formula  symmetry  system  functional  result
Co3Si2  R-3m  -  DFT (PBEsol)  magnetic moment 0.13 μB/atom
molybdenum diphosphide  Cmc2_1  ε_[100] = -1%, uniaxial  LAK  density of states within about 0.2 eV of the Fermi level 0.148 states/eV per atom
Ba2ScLiO4  P4/mmm  -  DFT (LDA)  lowest optical phonon at the zone centre (negative if imaginary) 73.36 cm⁻¹; mean electronic relative permittivity 4.377; long-wavelength refractive index (mean over directions) 2.092; birefringence (extraordinary less ordinary index) -0.111
BaSr5Si2O10  Fmm2  -3.6% biaxial strain in the (001) plane  DFT (PBEsol)  static dielectric constant 18.4